Simulation summary

1. CGe2Si7 (R3m, rhombohedral): DFT (PBEsol) volume 18.5 Å³/atom
2. GeBi2Se2Te2 (Imm2, orthorhombic): DFT (PBEsol) volume 30.1 Å³/atom